## SrPbHf2S6 in No. 38
MACE-MPA-0 (machine-learned potential) results
compression modulus: 53 GPa

## MoZn3 in No. 221, on the lattice of TiZn3
SevenNet-l3i5 (machine-learned potential) results
compression modulus: 121 GPa

## nickel germanide in No. 221
PBE results
compression modulus: 136 GPa

## V4CN3 in No. 221, on the lattice of Ti4CN3
PET-OMat-S (machine-learned potential) results
compression modulus: 188 GPa

## In4P2AsBi in No. 160
SevenNet-l3i5 (machine-learned potential) results
compression modulus: 43 GPa

## Zr2Ti2VN5 in R3m
PET-OMat-S (machine-learned potential) results
compression modulus: 249 GPa

## HfZrO3S in No. 25, on the lattice of HfZrO3Se
PBEsol results
compression modulus: 42 GPa

## TaNb3Se8 in P2/m
SevenNet-0 (machine-learned potential) results
compression modulus: 46 GPa

## Cu2CdZnO4 in Cm
PET-OMat-S (machine-learned potential) results
compression modulus: 108 GPa

## Ni2ZnSi in Fm-3m, on the lattice of Ni2ZnGe
r2SCAN results
compression modulus: 149 GPa

## SrCaSbI in Pmmm
LDA results
compression modulus: 36 GPa

## rock-salt vanadium carbide in No. 225
PBE results
compression modulus: 307 GPa